Computed values

- CuAl8 (space group I4/mmm), -1% biaxial strain in the (001) plane: r²SCAN DOS within ~0.2 eV of EF 0.303 states/eV per atom, strain energy 2.356 meV per atom, average in-plane stress (tensile positive) -2.294 GPa
- tungsten diarsenide (space group Cmc2_1, orthorhombic), uniaxial [001] strain of -1%: r2SCAN-L DOS within ~0.2 eV of EF 0.200 states/eV per atom
- Ti2PdNiSi4 (space group Pm, monoclinic), [010] axis strained by -3.6%, remaining dimensions unchanged: r²SCAN DOS within ~0.2 eV of EF 0.355 states/eV per atom, strain energy 17.30 meV per atom, longitudinal stress in uniaxial tension (+) or compression (−) -11.68 GPa
- Cr4Mo3 (space group C2/m, monoclinic): BEEF-vdW DOS within ~0.2 eV of EF 0.770 states/eV per atom
- TiCo2Al (space group Fm-3m), on the lattice of TiPt2Al: r²SCAN (remark: doubtful) DOS within ~0.2 eV of EF 0.975 states/eV per atom, average Fermi velocity 2.240 10⁵ m/s, DOS spin polarization near EF -37.67 %, maximum local spin moment 1.251 μB
- La2ZrSn2 (space group Immm, orthorhombic): HSE DOS within ~0.2 eV of EF 0.573 states/eV per atom, shear modulus (VRH average) 40.62 GPa, Young's modulus (Voigt–Reuss–Hill average) 101.1 GPa, Poisson's ratio (Voigt–Reuss–Hill average) 0.245, longitudinal wave speed cL in a polycrystal 4.257 km/s, polycrystalline transverse sound velocity 2.474 km/s
- TiZn7 (space group Fm-3m, cubic): GGA-PBEsol DOS within ~0.2 eV of EF 0.695 states/eV per atom
- Al4Ni3Ag (space group P-4m2, tetragonal), uniaxial [001] strain of +1.6%: SCAN+rVV10 DOS within ~0.2 eV of EF 0.320 states/eV per atom